Calculated properties

- unsaturated bond on a Si atom bonded to three other Si atoms, close to the interface of HfSiO4 on Si(001), 0.6 Å into the Si from interface 1, the upper (001) face of Si against HfSiO4, total charge 0, reaction: Si-H + H2O → Si-OH + H2: r2SCAN + transition-state theory with a kT/h prefactor (remark: one path at one site in one model; not checked against measurements) log10 of the zero-point-energy-corrected forward reaction frequency in Hz (s⁻¹) at 125 °C -11.2, log10 of the zero-point-energy-corrected forward reaction frequency in Hz (s⁻¹) at 400 °C -1.1, log10 k_r (s⁻¹, ZPE-corrected, T = 125 °C) -5.3, log10 k_r (s⁻¹, ZPE-corrected, T = 400 °C) 2.4
- amorphous indium gallium zinc oxide with an atomic ratio of In:Ga:Zn = 1:4:1, Ga atom (with a share of the trapped electrons; neighbours O at 1.92, 1.96 and 1.98 Å; nearest metal In at 2.78 Å; 1.61 Å from the defect) at an O vacancy (charge 0; the missing O was bonded to 3 In and 1 Ga; nearest metals Ga at 1.6 Å, In at 1.8 Å, In at 2.6 Å, In at 2.7 Å and Ga at 3.2 Å): r2SCAN meta-GGA (remark: a learned potential made the glass) gain ΔN_s in sphere-integrated s-state occupation, referenced to the same atom in the defect-free system 0.10
- α-cristobalite SiO2(101) with a single-silanol surface concentration of 4.9 × 10¹⁴ cm⁻², reaction O-SiH2(SiH3)* + H2O → O-SiH2(OH)* + SiH4 (co-reactant's ligand exchange; following O-H* + Si3H8 → O-SiH2(SiH3)* + SiH4; the grafted Si is bonded to one O of the surface), in-plane supercell area of 1.63 nm²: HSE06-D3(BJ)//r2SCAN+rVV10 E_LUMO − E_vac of the slab after reaction, with any gaseous byproduct removed -1.28 eV
- O dangling bond (backed by one Si) with added F near the interface of SiO2 on Si0.75Ge0.25(001) strained to Si, a-SiO2 side of interface 1, d = 5.4 Å: HSE06 hybrid DFT (remark: one site in one model; the passivant doesn't stay bonded at the defect; the defect moves or rebonds away from this site) net spin moment of the cell at charge -1 1 Bohr magnetons, shortest bond length of the F atom, to Si, charge state -1 1.671 angstrom, IAO atomic charge of F for the defect in charge state -1 -0.60 e, maximum Hirshfeld spin moment on a single atom (O), charge state -1 0.82 Bohr magnetons
- gaseous SiBrI, name: bromoiodosilylene: binary-encounter-Bethe (BEB) theory on G0W0 levels//ωB97X-D3(BJ) (remark: this method missed its lab check) peak value of the total electron ionisation cross-section Q_ion 13.7 Å²
- (01-12) surface of InF3, ligand transfer F* + BCl3 → Cl* + BFCl2, which hands Cl to a top In atom (originally bonded to 6 F; already with 2 Cl in place of as many F), surface area of 1.17 nm² per cell: r2SCAN+rVV10 (remark: not checked against measurements; other bonds change too) energy of the adsorbed product state with respect to the separated reactants -1.26 eV
- interstitial B in the subsurface of Al/Rh-terminated RhAl(110), 1.3 B atoms/nm², lowest-energy site 2.15–4.3 Å below the surface: BEEF-vdW on rescaled rev-vdW-DF2 geometries (remark: the same calculation in rev-vdW-DF2 missed its lab check on pure metals) absorption energy of B relative to BH3(g) − 3/2 H2(g) (negative = exothermic) 2.31 eV, energy referenced to boron adsorbed on the surface 2.40 eV
- Mn-doped 4H-SiC (P6₃mc, 3.0×10²¹ cm⁻³, 6.25% of Si sites substituted), periodic supercell, dopant charge state q = 0, k site next to 4 C, undoped r2SCAN cell parameters, site point group 3m, SOC not included: HSE06 on r2SCAN geometries (remark: not checked against measurements; another form is close in energy, and other methods may prefer it; the conduction band edge is ill-defined) doping-induced conduction band edge shift ΔE_c for the lowest split level (majority spin) 0.052 eV, spectral weight (lowest level of the split CB edge, majority spin) 47 %, doping-induced shift of the second-lowest sublevel of the split conduction band edge (majority spin) 0.416 eV, majority-spin spectral weight of the second-lowest split conduction-band-edge level 16 %, doping-induced shift of the third-lowest level into which the conduction band edge splits, majority spin 0.537 eV, majority-spin spectral weight of the third-lowest split conduction-band-edge level 11 %
- beta-silicon nitride, complex formed by a Si antisite on the N site and C replacing N, charge -1, spin 1/2, on the N site with 3 Si at a mean 1.73 Å and the N site with 3 Si at a mean 1.73 Å, about C1 symmetry, nucleus: Si with 3 N at 1.73 to 1.76 Å and 1 Si at 2.11 Å, with the most spin: r2SCAN on HSE06 geometries (remark: this charge is never the stable one) local spin population from Voronoi analysis 0.199 electrons
- zincblende gallium arsenide (#216), complex formed by a Ga monovacancy and an As antisite on the Ga site, charge -2, spin 1/2, about Cs symmetry, nucleus: Ga with 4 As at 2.44 to 2.49 Å, 10.07 Å from the atom with the most spin: r2SCAN on HSE06 geometries local spin population from Voronoi analysis 0.009 electrons
- the reaction Rh(CH2CHCHCH2)(Cp)* → Rh(cyclo[CCHCHCHCH])(CH2CHCHCH2)* + H* on Rh(211) precovered with 7.3 CO per nm², 1.78 nm² cell: rev-vdW-DF2 C-H bond length in the transition state (breaking bond) 1.60 angstrom, abs(ν_imag) at the TS, rigid slab 967 cm-1, net Bader charge of the adsorbate at the transition state 0.38 e, zero-point energy correction to the forward activation energy -0.24 eV
- polar Pca2₁ orthorhombic ZrO2, pinned to the (101) surface mesh of the polar phase at -3% biaxial strain, own lowest-energy film orientation: HSE06 on r2SCAN+rVV10 geometries (remark: not checked against measurements) film energy relative to the polar orthorhombic phase (Pca2_1) film 0.0 meV per formula unit
- GaAlSb2 (P-4m2), interstitial Si, an ordered alloy, with the pure elements as reservoirs: rev-vdW-DF2 with HSE06 band edges (remark: a lower state may be missing; not checked against measurements) E_form (E_F at midgap) 2.73 eV, thermodynamically stable charge state at E_F = E_VBM + E_g/2 2 e
- fluorinated anatase TiO2 (001) surface bearing 4.7 terminal F/nm², after 4.7 O/nm² were each substituted by 2 F, removal of one surface atom as TiF4(g), surface area of 1.28 nm² per cell: HSE06//r2SCAN+rVV10 (remark: not checked against measurements; a rebuilt layer, which a real surface needn't reach; an upper bound) lowest removal energy found among the sites, with any ligands supplied by the surface 2.70 eV
- zincblende gallium phosphide (#216), complex formed by Si replacing Ga and O replacing P, charge -1, spin 1/2, about C1 symmetry, nucleus: Ga with 3 P at 2.42 to 2.57 Å and 1 Ga at 2.81 Å, with the most spin: r2SCAN on HSE06 geometries (remark: this charge is never the stable one; the isotropic part lacks core polarization; in a test radical the isotropic part was over 25% off the all-electron value) A_iso(⁶⁹Ga) 2327 MHz, b(⁶⁹Ga) (axial hf term, A∥ = a + 2b) 16.0 MHz
- W-site Hf in amorphous Ni55W45, unweighted average over sites: PBEsol on r2SCAN geometries (remark: not checked against measurements; a learned potential made the glass; only 1 site gave a value; sites were chosen for an easy hop of the host's atom) energy gained on bringing a W vacancy from far away to a neighbouring site 0.33 eV, barrier to jump into a neighbouring W vacancy 0.37 eV